First-principles data

Formula	Method	Remark	Result
3C-SiC(110)/Dy interface	r2SCAN with HSE06 band edges	this method failed its lab check; 4f levels left out	n-type Schottky barrier 0.73 eV; p-type Schottky barrier 1.49 eV
I4/mmm NbGa3(001) on P31c Si3N4(10-10)	r2SCAN+rVV10	-	shortest distance across the interface 1.87 angstrom; interface dipole potential step ΔV -0.51 eV
rhombohedral BaTiF<sub>6</sub>(10-10) on an orthorhombic Sr<sub>2</sub>Sn(100) substrate	r2SCAN+rVV10	-	work of separation 0.91 J/m^2; shortest distance across the interface 2.40 angstrom; interface dipole potential step ΔV 2.02 eV
C49 ZrSi<sub>2</sub>(001) on a tetragonal Si<sub>3</sub>Ge(112) [diamond structure (110)] substrate	r2SCAN+rVV10	-	shortest distance across the interface 2.32 angstrom; interface dipole potential step ΔV -0.27 eV
BiSc<sub>0.75</sub>Y<sub>0.25</sub>O<sub>3</sub>–La<sub>0.5</sub>Bi<sub>0.5</sub>ScO<sub>3</sub> heterointerface on CaZr<sub>0.75</sub>Ti<sub>0.25</sub>O<sub>3</sub>(001)	a dielectric-dependent hybrid + spin-orbit coupling	this method failed a lab check: barrier for electrons	band offset CBM(La<sub>0.5</sub>Bi<sub>0.5</sub>ScO<sub>3</sub>) − CBM(BiSc<sub>0.75</sub>Y<sub>0.25</sub>O<sub>3</sub>) 0.054 eV
NiAl(110) on CaWO4(112) (scheelite structure)	r2SCAN+rVV10	this method failed its lab check	work of separation 0.60 J/m^2; adhesion work (no more than twice the surface energy of the metal) 0.60 J/m^2; Young–Dupré contact angle 135 °
PtTeS on MoTe2	HSE06 with r2SCAN's spin-orbit shift	unreliable, as it has next to no gap	theoretical band gap E<sub>g</sub> of MoTe<sub>2</sub> 1.367 eV; theoretical band gap E<sub>g</sub> of PtTeS 1.230 eV
4H-SiC channel with a LuO<sub>1.29</sub>N<sub>0.14</sub> dielectric	r2SCAN meta-GGA	a learned potential made the glass	gate dielectric density 9.462 g/cm3; high-frequency dielectric constant of the insulator 3.978
hexagonal Tc(10-11) on an antiperovskite Sr<sub>3</sub>BiN(100) substrate	r2SCAN+rVV10	this method failed a lab check: work of separation	work of separation 2.06 J/m^2
monolayer α-In2Se3 (octahedral In down) on TaS2	r2SCAN+rVV10 with HSE06 band edges	this method failed a lab check: a barrier's change between two contacts, against spectra	n-type Schottky barrier 0.656 eV; p-type Schottky barrier 0.882 eV
orthorhombic K<sub>2</sub>S<sub>3</sub>(100) on a rhombohedral CdCl<sub>2</sub>(0001) substrate	r2SCAN+rVV10	-	work of separation 0.10 J/m^2; shortest distance across the interface 3.21 angstrom; interface dipole potential step ΔV 0.32 eV
BaSnO3/BaHf0.25Ti0.75O3 on BaSnO3(001)	a dielectric-dependent hybrid + spin-orbit coupling	-	band offset VBM(BaSnO<sub>3</sub>) − VBM(BaHf<sub>0.25</sub>Ti<sub>0.75</sub>O<sub>3</sub>) -0.665 eV; theoretical band gap E<sub>g</sub> of BaSnO<sub>3</sub> 3.031 eV; theoretical band gap E<sub>g</sub> of BaHf<sub>0.25</sub>Ti<sub>0.75</sub>O<sub>3</sub> 3.290 eV